According to vdW-DF-cx, YGe3O6H3 (R3m) has a conduction-band effective mass of 0.85 m_e.
According to r²SCAN, tetragonal BaLa5Se8 (#82) has an electronic density of states near the Fermi level (within about 0.4 eV) of 0.676 states/eV per atom, a Hill shear modulus of 29.02 GPa, a polycrystalline Young's modulus (Hill) of 75.11 GPa, an elastic stiffness c11 of 107.1 GPa, an elastic stiffness c12 of 38.37 GPa and an elastic stiffness c13 of 36.41 GPa.